Simulation summary

Formula  Symmetry  Method  Remark  Magnetic moment [μB per atom]
Mg2MnPd3Te3  Imm2  r²SCAN  the magnetic order is undecided  0.0
Cu<sub>2</sub>WO<sub>4</sub>  I4<sub>1</sub>/amd  r²SCAN  -  0.0
Li<sub>2</sub>TlAl  F-43m  r²SCAN  -  0.0
cadmium diphosphide (CdP<sub>2</sub>)  Pna2<sub>1</sub>  r2SCAN+rVV10  -  0.0